Computed values

[B3LYP-D4/C-PCM with no outer waters] [Cu(P2O7)(H2O)4]²⁻ in aqueous solution, octahedral, doublet, ligand bound by 2 phosphoryl O; ligand, in any protonation state: pyrophosphate: d(O–H) of the most positively charged hydrogen = 0.972 angstrom, zero-point energy = 336.7 kJ mol⁻¹, copper coordination number (CN) = 6
[B3LYP-D4/C-PCM with no outer waters] [Rh(H2O)6]3+ cation in aqueous media, six-coordinate octahedral, total spin 0: d(O–H) of the most positively charged hydrogen = 0.976 angstrom, zero-point energy = 412.5 kJ mol⁻¹, rhodium coordination number (CN) = 6